DFT results

## Hf2TiSiO8 (space group Cmm2)
PBE0 results
calculated lowest direct band-gap energy E<sub>dir</sub>: 4.500 eV